* Nb4Pt3Rh [Pmmm]: DFT-LDA density of states within about 0.2 eV of the Fermi level 0.656 states/eV per atom
* FeCoGa [P3m1]: DFT (PBEsol) density of states within about 0.2 eV of the Fermi level 0.642 states/eV per atom, spin polarisation near the Fermi level -19.42 %, largest spin moment on one atom 2.563 μB, magnetocrystalline anisotropy (positive for an easy axis) 0.003 meV/atom, magnetocrystalline anisotropy per volume (positive for an easy axis) 0.046 MJ/m³, orbital moment of the most magnetic element 0.029 μB
* ordered In1.5Ga0.5NAs [Pmm2]: HSEsol density of states within about 0.2 eV of the Fermi level 0.090 states/eV per atom
* Co4Pd3Ni [Immm]: SCAN+rVV10 density of states within about 0.2 eV of the Fermi level 0.644 states/eV per atom, spin polarisation near the Fermi level -67.41 %, largest spin moment on one atom 2.049 μB
* ScAgNiGa [P-3m1]: DFT-LDA density of states within about 0.2 eV of the Fermi level 0.543 states/eV per atom
* Mo3Rh [Pm-3n]: BEEF-vdW density of states within about 0.2 eV of the Fermi level 1.351 states/eV per atom
* Al4GaN4As [I-4m2], +3% uniaxial strain along [001], other dimensions held: MVS density of states within about 0.2 eV of the Fermi level 0.099 states/eV per atom
* Zr2Ir3CuSi4 [P-4m2], +1% biaxial strain in the (001) plane: DFT (PBEsol) density of states within about 0.2 eV of the Fermi level 0.439 states/eV per atom, energy relative to the unstrained cell 0.917 meV/atom, mean in-plane stress, positive in tension 1.047 GPa
* Na2IrF6 [P-31m], at 7.5 GPa: vdW-DF-cx density of states within about 0.2 eV of the Fermi level 0.809 states/eV per atom, spin polarisation near the Fermi level -96.31 %, largest spin moment on one atom 0.662 μB
* NiAs-type aluminum phosphide, -1.5% biaxial strain in the (11-20) plane: MN15-L density of states within about 0.2 eV of the Fermi level 0.069 states/eV per atom
* Ni3Sn4 [C2/m], +4.5% shear strain between [001] and [010]: DFT (PBEsol) density of states within about 0.2 eV of the Fermi level 0.403 states/eV per atom, energy relative to the unstrained cell 6.844 meV/atom, shear stress 2.791 GPa
* 6R-tantalum diselenide, -0.5% biaxial strain in the (0001) plane: HSE06+D3(BJ) density of states within about 0.2 eV of the Fermi level 0.480 states/eV per atom
* ScPt5Sb [P4/mmm], +3.6% uniaxial strain along [100]: LAK density of states within about 0.2 eV of the Fermi level 0.151 states/eV per atom
* beta-manganese monoboride: PBEsol+SOC density of states within about 0.2 eV of the Fermi level 0.599 states/eV per atom, largest spin moment on one atom 1.822 μB, largest orbital moment on one atom, in size 0.014 μB
* Cr2Co [Fd-3m]: DFT (PBEsol) density of states within about 0.2 eV of the Fermi level 1.066 states/eV per atom
* Pt2Al3 [P6_3/mmc], at 6 GPa: MS-B86bl density of states within about 0.2 eV of the Fermi level 0.394 states/eV per atom
* Cs2WCl4I2 [I4/mmm]: OFR2 density of states within about 0.2 eV of the Fermi level 1.391 states/eV per atom
* CrMn2Pd [Fm-3m]: MS-B86bl density of states within about 0.2 eV of the Fermi level 0.752 states/eV per atom, mean Fermi velocity 2.869 10⁵ m/s, spin polarisation near the Fermi level -13.91 %, largest spin moment on one atom 4.022 μB
* NpAu2Ge2 [I4/mmm]: DFT (PBEsol) (remark: not the ground state; doubtful) density of states within about 0.2 eV of the Fermi level 2.009 states/eV per atom
* Ru2CoAl [P4/mmm]: optPBE-vdW density of states within about 0.2 eV of the Fermi level 1.332 states/eV per atom, mean Fermi velocity 2.398 10⁵ m/s, spin polarisation near the Fermi level -44.29 %, shear modulus (Hill average) 96.77 GPa, Young's modulus (Hill average) 252.8 GPa, elastic constant C11 367.6 GPa
* LuGaSn2 [P4/nmm]: DFT (PBEsol) density of states within about 0.2 eV of the Fermi level 0.414 states/eV per atom, shear modulus (Hill average) 24.48 GPa, Young's modulus (Hill average) 65.56 GPa, elastic constant C11 90.38 GPa, elastic constant C12 63.78 GPa, elastic constant C13 48.85 GPa
* Nb3CrAl2C2 [P3m1]: HSE12s density of states within about 0.2 eV of the Fermi level 0.296 states/eV per atom
* Re3Co [P6_3/mmc], on the lattice of Mn3Co: r2SCAN meta-GGA density of states within about 0.2 eV of the Fermi level 0.645 states/eV per atom
* NbAg3 [P4/nmm], -1.5% uniaxial strain along [001]: r2SCAN+rVV10 density of states within about 0.2 eV of the Fermi level 0.425 states/eV per atom, energy relative to the unstrained cell 1.387 meV/atom, uniaxial stress, positive in tension -1.614 GPa
* ordered Nb0.3Ta0.7 [C2/m]: TM density of states within about 0.2 eV of the Fermi level 1.421 states/eV per atom
* Au2AgIn2Sn [R3m], -1.2% biaxial strain in the (0001) plane: mTASK density of states within about 0.2 eV of the Fermi level 0.301 states/eV per atom
* CaCu4P2 [R-3m]: MS2 density of states within about 0.2 eV of the Fermi level 0.203 states/eV per atom
* Ag [Im-3m]: SCC-DFTB (tight binding) density of states within about 0.2 eV of the Fermi level 0.350 states/eV per atom, mean Fermi velocity 11.50 10⁵ m/s
* V3Co2Pt [P4/mmm]: MS-PBEl density of states within about 0.2 eV of the Fermi level 1.045 states/eV per atom
* PtWS4 [R-3m]: HSE06 hybrid DFT density of states within about 0.2 eV of the Fermi level 0.115 states/eV per atom
* RhCu5 [Amm2]: LAK density of states within about 0.2 eV of the Fermi level 0.567 states/eV per atom
* YCo2In [Pmma]: DFT (PBEsol) density of states within about 0.2 eV of the Fermi level 1.344 states/eV per atom, spin polarisation near the Fermi level -54.84 %, largest spin moment on one atom 1.304 μB